Simulation summary

With HISS, we obtain for the H–Y complex (H_i–Y_Hf) in m-HfO2 (total spin moment of 1 μB in the -1 charge state and 0 μB in the -2 charge state, with a metastable structure in the -1 charge state) (remark: one charge is never the lowest (negative U); the pair isn't bound at some charges; the host also self-traps holes; such values missed their lab check) an Eem for hole capture at q = -2 (vertical, if radiative) of 1.53 eV and a vertical photoionization energy for hole emission from charge state -1 of 5.59 eV.

Calculations on the vacancy–Zr complex (V_Ga–Zr_Ga) in β-Ga2O3 [C2/m, #12] (4-fold O-coordinated Ga site (mean distance 1.84 Å) and 4-fold O-coordinated Ga site (mean distance 1.84 Å), total magnetic moment 2 μB for q = 0 and 1 μB for q = -1) with HISS (remark: it has rearranged away from the named sites; one charge is never the lowest (negative U); such values missed their lab check) yield a photon energy of vertical emission on electron capture at charge 0, if radiative of 1.36 eV and a Franck-Condon photoionization energy for electron release from charge -1 of 4.25 eV.

Calculations on O-site N (N_O) in monoclinic ZrO2 [P2_1/c, #14] (at the O site with 3 Zr neighbors (average distance 2.09 Å), spin moment 0 μB in the +3 charge state and 1 μB in the +2 charge state, with the +2 charge state in a metastable structure) with DD-r2SCAN (remark: one charge is never the lowest (negative U); the spin is unsure; a lower electronic state was found; such values missed their lab check) yield a photon energy of vertical emission on electron capture at charge +3, if radiative of 0.40 eV.

Calculations on the vacancy–Ga complex (V_Zn–Ga_Zn) in InGaZnO4 [P2/m, #10] (ordered-cation model, N↑ − N↓ equivalent to 1 μB at q = +2 and 0 μB at q = +1) with DFT-r2SCAN (remark: one charge is never the lowest (negative U); such energies were too low in their lab check) yield a photon energy of vertical emission on electron capture at charge +2, if radiative of 0.40 eV and a vertical photoionization energy for hole emission from charge state +2 of 1.39 eV.

Calculations on In-site Ir (Ir_In) in bixbyite In2O3 (at the In site with 6 O neighbors (average distance 2.18 Å), spin moment 1 μB in the +1 charge state and 0 μB in the 0 charge state) with DD-r2SCAN (remark: the host also self-traps holes; such values missed their lab check) yield an Eem for hole capture at q = 0 (vertical, if radiative) of 1.86 eV and a vertical photoionization energy for hole emission from charge state +1 of 3.36 eV.

Calculations on the vacancy–Zr complex (V_O–Zr_Si) in α-quartz SiO2 [P3_221, #154] (total spin moment of 0 μB in the +2 charge state and 1 μB in the +1 charge state, with a metastable structure in the +2 charge state) with DD-r2SCAN (remark: one charge is never the lowest (negative U); such values missed their lab check) yield a photon energy of vertical emission on electron capture at charge +2, if radiative of 4.27 eV, a Franck-Condon photoionization energy for electron release from charge +1 of 9.68 eV, an Eem for hole capture at q = +1 (vertical, if radiative) of 0.90 eV and a vertical photoionization energy for hole emission from charge state +2 of 6.31 eV.

Calculations on La-site Ni (Ni_La) in A-La2O3 (total spin moment of 2 μB in the -1 charge state and 1 μB in the -2 charge state, with a metastable structure in the -2 charge state) with DD-r2SCAN (remark: it has rearranged away from the named sites; the host also self-traps holes; such values missed their lab check) yield an Eem for hole capture at q = -2 (vertical, if radiative) of 2.92 eV.

Calculations on the In–vacancy pair (V_Ge–In_Ge) in α-Ge (spin magnetic moments of 0 and 1 μB in charge states -1 and -2, respectively) with DFT-HSE06 (remark: it has rearranged away from the named sites; the spin is unsure; depends on the cell's size; such energies were too low in their lab check) yield a photon energy of vertical emission on electron capture at charge -1, if radiative of 0.38 eV, a Franck-Condon photoionization energy for electron release from charge -2 of 0.41 eV, an Eem for hole capture at q = -2 (vertical, if radiative) of 0.38 eV and a vertical photoionization energy for hole emission from charge state -1 of 0.41 eV.